DFT results

rhodium aluminide (RhAl) (Pm3̄m, #221), bismuth incorporated on the aluminum sublattice, chemical potentials bounded by the elemental phases or spontaneous vacancy formation, competing compounds not considered by PBEsol on r²SCAN geometries (remark: not checked against measurements) => solution energy of Bi under Rh-rich conditions, relative to bulk Bi 2.61 eV, solution energy of Bi under Al-rich conditions, relative to bulk Bi 4.55 eV
trimolybdenum silicide (Mo₃Si) (Pm3̄n, #223), tin incorporated on the molybdenum sublattice by optB86b-vdW on r²SCAN geometries (remark: not checked against measurements) => heat of solution of tin (references: bulk Sn and bulk Mo) 3.27 eV
an extra Y atom in amorphous Pd80Si20, relaxed from the largest voids, mean over sites by RPBE on r²SCAN geometries (remark: not checked against measurements; a learned potential made the glass) => E_sol (ref. bulk Y) -1.80 eV, solution energy at the saddle point of the lowest-barrier hop, relative to bulk Y -0.99 eV
P atom inserted into amorphous Cu₅₀Zr₅₀, geometry-optimized from the largest cavities, site average by PBEsol on r²SCAN geometries (remark: not checked against measurements; a learned potential made the glass) => E_sol (ref. bulk P) -2.45 eV
amorphous phase of In₂O₃, one H2 molecule, lowest-energy solute site in one amorphous cell, centred 2.22 Å from the nearest atom of the solute-free host, minimum solute–host separation r(H–O) = 2.10 Å by r²SCAN on r²SCAN+rVV10 geometries (remark: not checked against measurements; a learned potential made the glass; for the intact gas, which may also react with the glass) => solution energy E_sol (gas-phase reference, negative = bound) 0.68 eV
tantalum heminitride (Ta₂N) (P3̄1m, #162), rhodium incorporated on the tantalum sublattice by PBEsol on r²SCAN geometries (remark: not checked against measurements) => heat of solution of rhodium (references: bulk Rh and bulk Ta) 2.22 eV
MoC (P-6m2), Zr on Mo's site, rich limits set by the pure elements or spontaneous vacancies, ignoring other compounds by PBEsol on r²SCAN geometries (remark: not checked against measurements) => solution energy of Zr under Mo-rich conditions, relative to bulk Zr 0.90 eV, solution energy of Zr under C-rich conditions, relative to bulk Zr 0.45 eV
ZrN (Fm-3m), Bi on Zr's site by RPBE on r²SCAN geometries (remark: not checked against measurements) => heat of solution of bismuth (references: bulk Bi and bulk Zr) 7.10 eV
niobium disilicide (NbSi₂) (P6₂22, #180), P at a vacancy trap on the Nb sublattice, P at Nb vacancy, 4 Nb and 9 Si neighbours, host Si displaced off lattice sites, vacancy formation included, P from PH₃ releasing H₂, elemental Nb reference by RPBE on rescaled r²SCAN geometries (remark: not checked against measurements) => heat of solution without zero-point correction 4.39 eV, solution energy including r2SCAN zero-point energy 4.21 eV
tantalum mononitride (TaN) (P6̄2m, #189), rhenium incorporated on the tantalum sublattice, most stable of the symmetry-inequivalent sites by r²SCAN (remark: not checked against measurements; may not be converged with the cell's size) => heat of solution of rhenium (references: bulk Re and bulk Ta) 3.33 eV
molybdenum monophosphide (MoP) (P6̄m2, #187), beryllium incorporated on the phosphorus sublattice, chemical potentials bounded by the elemental phases or spontaneous vacancy formation, competing compounds not considered by PBEsol on r²SCAN geometries (remark: not checked against measurements) => solution energy of Be under Mo-rich conditions, relative to bulk Be 0.11 eV, solution energy of Be under P-rich conditions, relative to bulk Be 1.64 eV
Bi atom inserted into amorphous La₂O₃, total charge +2, EF halfway between the band edges, sample mean over cells with the metal at each cell's lowest-energy site by PBEsol on r²SCAN geometries (remark: not checked against measurements; a learned potential made the glass; an electronic state is unsure; the glass settled further in some cells; this method may prefer other sites) => E_sol (ref. bulk Bi) 0.30 eV, solution energy relative to a free Bi atom -2.60 eV
nickel monosilicide (NiSi) (Pnma, #62), O at a vacancy trap on the Si sublattice, O coordinated by 1 Si and 3 Ni, vacancy formation energy included, O referenced to O₂ gas and removed Si to elemental Si by RPBE on rescaled r²SCAN geometries (remark: not checked against measurements) => heat of solution without zero-point correction 0.99 eV, solution energy including r2SCAN zero-point energy 1.02 eV
titanium mononitride (TiN) (Fm3̄m, #225), carbon at an interstitial site, lowest-energy site, C referenced to CH₄ with H₂ as by-product by PBEsol on rescaled r²SCAN geometries (remark: not checked against measurements) => heat of solution without zero-point correction 7.03 eV, solution energy including r2SCAN zero-point energy 6.50 eV
Ni₂Al₃ (P3̄m1, #164), P at a vacancy trap on the Ni sublattice, P adjacent to 8 Al and 3 Ni, including the cost of creating the vacancy, PH₃ as P source with H₂ as by-product, elemental reservoir for the removed Ni by r²SCAN+rVV10 on rescaled r²SCAN geometries (remark: not checked against measurements) => heat of solution without zero-point correction 1.85 eV, solution energy including r2SCAN zero-point energy 1.65 eV
Hf atom inserted into amorphous W₆₄B₂₀N₁₆, geometry-optimized from the largest cavities, site average by r²SCAN (remark: not checked against measurements; a learned potential made the glass) => E_sol (ref. bulk Hf) -0.79 eV